Simulation summary

According to HISS, single hydrogen atom at an oxygen vacancy site in amorphous In-Ga-Zn oxide, cation ratio In:Ga:Zn = 2:3:1 (mean over sites) (remark: a learned potential made the glass; not checked against measurements) has a reaction energy per H atom for vacancy filling by H2 gas (negative if favourable), vacancy charge 0 empty and +1 filled, EF at the conduction band minimum of -0.04 eV and a reaction energy per H atom for vacancy filling by H2 gas (negative if favourable), vacancy charge +2 empty and +1 filled, EF at the conduction band minimum of -0.87 eV.
According to DD-PBE0, an O vacancy holding one H in amorphous InGaZnO4 of low density (4.75 g/cm³) (mean over sites) (remark: a learned potential made the glass; not checked against measurements) has a reaction energy per H atom for vacancy filling by H2 gas (negative if favourable), vacancy charge 0 empty and +1 filled, EF at the conduction band minimum of 0.49 eV and a reaction energy per H atom for vacancy filling by H2 gas (negative if favourable), vacancy charge +2 empty and +1 filled, EF at the conduction band minimum of -1.70 eV.